formula & space group & theory & remark & lowest q = 0 optical phonon frequency ν$_{opt}$ (minus sign if imaginary) [cm⁻¹] \\
\hline
Ta2WSi6 & C222 & SevenNet-0 (machine-learned potential) & - & 71.69 \\
hafnium germanate (HfGeO$_{4}$) & Cmmm & MACE-MPA-0+D3(BJ) (machine-learned potential) & - & 121.3 \\
NbW$_{2}$Mo$_{3}$ & Cmm2 & PET-OMat-S (machine-learned potential) & - & 66.80 \\
CaInAl$_{2}$As & P3m1 & DFT-PBE & - & 51.32 \\
Ga$_{2}$Al$_{3}$As$_{5}$ & Cm & DFT-PBEsol & doubtful: it relaxed to a cell whose proportions differ from the given one's by over 8% & 42.29 \\
Cd$_{5}$S$_{4}$Te & R3m & MACE-MPA-0 (machine-learned potential) & - & 23.43 \\
HfTiN$_{2}$Cl$_{2}$ & P2$_{1}$/m & PBE+D3(BJ) & - & 72.05 \\
Ru3Ga & P63/mmc & SevenNet-l3i5 (machine-learned potential) & - & 42.11 \\
CoNiB2 & C2/m & MACE-MPA-0 (machine-learned potential) & - & 163.1 \\
AgAl5 & P2/m & EAM (force field) & - & 79.95 \\
HfZr$_{2}$Ti$_{3}$N$_{6}$ & C2/m & PET-OMAD-S (machine-learned potential) & - & 128.2 \\
AuCu$_{3}$Sn$_{4}$ & P$\bar{3}$m1 & MACE-MPA-0 (machine-learned potential) & - & 50.97 \\